Computed values

Crystal, Space group, Theory, Lattice constant a [Å], Lattice constant b [Å], Lattice constant c [Å], Density [g/cm³], Mean distance to the nearest neighbour [Å], Shortest distance from Cu to its first shell of neighbours [Å]
SrCuSe2, Cmcm, DFT (r2SCAN), 4.286, 20.44, 4.793, 4.889, 2.541, 2.337